First-principles data

Within r²SCAN+rVV10 on rescaled PBEsol geometries, the S adatom on the (111) surface of nickel (Ni) (Fm-3m, No. 225) (S* on the fcc site in the middle of the terrace (CN = 3 to terrace Ni), one adsorbate per 7.3 Å step length, non-reconstructed (332) vicinal slab, 11.3 Å terraces, close-packed B-step with a triangular microfacet) is found to have a local magnetic moment on S of 0.1 μB.